First-principles data

At the rev-vdW-DF2 level, the reaction BHOC(CH3)(CHC(CH3)(O))* → acac* + BH* on Mo(321) (acac: acetylacetonate) shows a B-O separation at the saddle point for the dissociating bond of 1.94 Å, a transition-state imaginary-mode wavenumber with immobile slab atoms, sign dropped of 231 cm^-1, a q_ads(TS), net Bader charge of -1.77 e and a ZPE correction to the forward barrier of -0.02 eV.
At the rev-vdW-DF2 level, the reaction BHOC(CH3)(CHC(CH3)(O))* → acac* + BH* on Ir(211) (acac: acetylacetonate) shows a B-O separation at the saddle point for the dissociating bond of 1.94 Å, a transition-state imaginary-mode wavenumber with immobile slab atoms, sign dropped of 310 cm^-1, a q_ads(TS), net Bader charge of -0.15 e and a ZPE correction to the forward barrier of -0.06 eV.